Simulation summary

According to the RPA on parting layers (on PBEsol's orbitals, with r²SCAN+D4's spacing and relaxation), LiOH (P4/nmm) has an E_exf (RPA) of 8.9 meV Å⁻².
According to HSE06, Sn3Ta4O16 (#217) has a total magnetic moment per atom of 0.00 μB/atom.